Simulation summary

| Compound | Symmetry | Case | Functional | Remark | Result |
|---|---|---|---|---|---|
| OH-terminated amorphous HfO2 (6.7 OH nm⁻²) | - | reaction O-H* + Hf(MeCp)2Me(OMe) → O-Hf(MeCp)2(OMe)* + CH4 (Hf(MeCp)2Me(OMe) = methoxo(methyl)bis(methylcyclopentadienyl)hafnium) at a full inhibitor layer of bis(dimethylamino)dimethylsilane (bound by SiMe2(NMe2)2 + H* → SiC4H12N* + C2H7N; 1.7 per nm²), supercell area of 1.19 nm² | optB88-vdW//r²SCAN+rVV10 | not checked against measurements; a surface atom is drawn up, over an unknown barrier; an unconfirmed saddle; one patch of a glass that a learned potential made | E_TS relative to the separated reactants 1.11 eV; barrier height measured from the adsorbed state 2.09 eV; shift of the transition-state energy by the inhibitor, inhibited less uninhibited surface, each at its best site 1.76 eV |
| AlMe2Cl adsorbed on bare Mo(110) | - | coverage 0.89 per nm², intact | rev-vdW-DF2 | the same calculation in r2SCAN+rVV10 missed its lab check; at best metastable, as a reacted form is lower in r2SCAN+rVV10 | adsorption energy referenced to ½ [Me2AlCl]2 -1.38 eV |
| diamond (C) | - | substitutional W, uncharged, 2 unpaired e⁻ | r2SCAN | - | W displacement from the ideal lattice site 0.00 angstrom |
| V_O in an Mo(110)/m-HfO2(010)/Mo(110) stack | - | site in the monoclinic-phase HfO2 film with 3 Hf bonds, 8.7 Å from the electrode's outermost plane at interface 1, 9.4×10¹³ cm⁻² | LAK | one site in one model; not checked against measurements | E_f(E_F,electrode) relative to molecular O2 6.79 eV; ΔE_scav for O from this site to an interstitial position in the bulk-like part of the electrode (< 0 favourable) 6.18 eV; ΔE(O: this site → nearer interface), negative if favorable 2.15 eV |
| gas-phase dissociation Ph⁺ → C6H4⁺ (SMILES c1ccccc#1) + H | - | parent molecule: phenyl radical | ωB97M-V//ωB97X-D3(BJ) | not checked against measurements | energy change on dissociation at 0 K 4.91 eV |
| Si(001) surface covered with Si4O5N2 | - | Si dangling bond (backed by three Si, a centre of the Pb family) near the interface, 0.9 Å into the Si from interface 1, total charge +1, reaction: Si-H + H on an anion → bare Si + H2 | HISS + transition-state theory with a kT/h prefactor | one path at one site in one model; the H2 is bound to the site; the same calculation in HSE06 missed its lab check | decadic logarithm of the forward rate constant in 1/s, corrected for zero-point energy, at 125 °C -0.2; decadic logarithm of the forward rate constant in 1/s, corrected for zero-point energy, at 400 °C 5.4; log10 of the ZPE-corrected reverse rate constant in s⁻¹ at 125 °C 9.5; log10 of the ZPE-corrected reverse rate constant in s⁻¹ at 400 °C 11.1 |
| trigonally bonded (sp²) a-BN | - | one NH3 molecule, at the transition state in the bottleneck of one simulation cell, within a ring of 6 B and 6 N, centered 1.88 Å from the nearest atom of the unperturbed glass, shortest contact H···N 1.82 Å | r²SCAN+rVV10 | the glass is a bond-switching model; for the intact gas, which may also react with the glass; a lower path may be missing | harmonic vibrational frequency of the guest's highest mode with the glass atoms frozen 3640 cm-1; 2nd highest guest harmonic frequency in the frozen-host approximation 3590 cm-1; 3rd highest harmonic vibrational wavenumber of the guest in the rigid glass 3450 cm-1; 4th largest harmonic wavenumber of the guest species with the host immobilized 1680 cm-1; 5th largest harmonic wavenumber of the guest species with the host immobilized 1570 cm-1; 6th largest harmonic wavenumber of the guest species with the host immobilized 1120 cm-1 |
| HfNi3 | R-3m | r2SCAN lattice parameters and atomic positions | PBEsol + Boltzmann transport with a constant relaxation time | the same calculation in r2SCAN missed its lab check on Hall coefficients for a constant mean free path; the mean Hall coefficient's sign depends on the scattering that is assumed; so anisotropic that a polycrystal's value can lie far from the mean | ordinary Hall coefficient R_0 at 295 K in a weak field parallel to a (negative for electron-like carriers) 6.46 ×10⁻¹⁰ m³/C; initial slope dρ_H/dB of the ordinary Hall resistivity at 295 K for B ∥ c (negative if electron-like) 34.7 ×10⁻¹⁰ m³/C; ordinary ⟨R_H⟩ (295 K, B → 0, orientation average) 15.9 ×10⁻¹⁰ m³/C |